CuNiRh2 in #99 by DFT (r2SCAN) → R(450 nm) 70 %, R(550 nm) 74 %, R(633 nm) 76 %, R(650 nm) 76 %
Au3Zn3Zr2 in #160 by DFT (r2SCAN) → R(450 nm) 48 %, R(550 nm) 48 %, R(633 nm) 49 %, R(650 nm) 50 %
Cu4Ga2MnSc in #123 by DFT (r2SCAN) → R(450 nm) 41 %, R(550 nm) 47 %, R(633 nm) 57 %, R(650 nm) 58 %
Ga2ScSr in #123 by DFT (r2SCAN) → R(450 nm) 55 %, R(550 nm) 57 %, R(633 nm) 59 %, R(650 nm) 58 %
Mg2Ag4Zn in Cmmm by DFT (r2SCAN) → R(450 nm) 72 %, R(550 nm) 71 %, R(633 nm) 83 %, R(650 nm) 85 %
Sr2CuSn6 in Amm2 by DFT (r2SCAN) → R(450 nm) 57 %, R(550 nm) 60 %, R(633 nm) 65 %, R(650 nm) 65 %
Zr8C4O3 in C2/m by DFT (r2SCAN) → R(450 nm) 40 %, R(550 nm) 58 %, R(633 nm) 61 %, R(650 nm) 61 %
NiGa3 in Cmcm by DFT (r2SCAN) → R(450 nm) 65 %, R(550 nm) 65 %, R(633 nm) 66 %, R(650 nm) 66 %
SSc3Te in #11 by DFT (r2SCAN) → R(450 nm) 35 %, R(550 nm) 44 %, R(633 nm) 48 %, R(650 nm) 49 %
GaN2SbTi4 in #187 by DFT (r2SCAN) → R(450 nm) 51 %, R(550 nm) 57 %, R(633 nm) 55 %, R(650 nm) 55 %
BaCuBi3 in Pmn21 by r2SCAN+rVV10 → R(450 nm) 51 %, R(550 nm) 56 %, R(633 nm) 60 %, R(650 nm) 60 %
Al2LaPt in #63 by DFT (r2SCAN) → R(450 nm) 51 %, R(550 nm) 57 %, R(633 nm) 57 %, R(650 nm) 57 %
Ca2Pt4Zn5 in #69 by DFT (r2SCAN) → R(450 nm) 52 %, R(550 nm) 57 %, R(633 nm) 63 %, R(650 nm) 64 %
LaIr2Zn9 in I41/amd by DFT (r2SCAN) → R(450 nm) 57 %, R(550 nm) 57 %, R(633 nm) 61 %, R(650 nm) 62 %
B2Cr2V in #127 by DFT (r2SCAN) → R(450 nm) 54 %, R(550 nm) 55 %, R(633 nm) 57 %, R(650 nm) 57 %
InPd6Sr2 in #12 by DFT (r2SCAN) → R(450 nm) 52 %, R(550 nm) 52 %, R(633 nm) 54 %, R(650 nm) 54 %